Crystal	Symmetry	Case	Method	Remark	Conduction band minimum below the vacuum level [eV]
rhombohedral LaAlO3(11-20) surface	-	10.7 Å thick film	hybrid DFT (HSE06)	-	2.0
wurtzite SiC(10-10) surface	-	d_slab = 8.0 Å, hydrogen termination	PBEsol+D3(BJ)	-	2.1
YTeCl(11-20) surface	P63mc	6.4 Å thick film	DFT (PBEsol)	-	3.5
Ga2NP(11-20) surface	P3m1	3.6 Å thick film	DFT (PBEsol)	-	3.2
PbZrS2F2	-	sheet	DFT (PBEsol)	doubtful	4.7
Ga2AsN(0 1 0) surface	Cm	10.7 Å thick film	HSE06@PBE	-	3.6
BiOBr	-	sheet	DFT (PBE)	-	5.1
NaAlAsI	Fmmm	(110) surface, 11.7 Å film	HSE06@PBE	-	3.4